DFT results

| formula | case | functional | remark | log10 permeability in mol/(m s Pa) at 200 °C (dilute-gas limit, median of 5 cells) | log10 permeability in mol/(m s Pa) at 400 °C (dilute-gas limit, median of 5 cells) | log10 permeability in mol/(m s Pa) at 900 °C (dilute-gas limit, median of 5 cells) |
|---|---|---|---|---|---|---|
| amorphous SiO2 | one HF molecule | transition-state theory on PBE0-D3(BJ) on r2SCAN+rVV10 geometries | not checked against measurements; a learned potential made the glass; uncertain by an order of magnitude or more; a real film may be far more permeable; in some cells a lower path may be missing, or one of the path's saddles is unconfirmed, so the barrier may be too low | -16.8 | -16.2 | -15.5 |